DFT results

Within r2SCAN meta-GGA, ThCO4 (space group I41/amd) is found to have a total magnetic moment per atom of 0.00 Bohr magnetons per atom.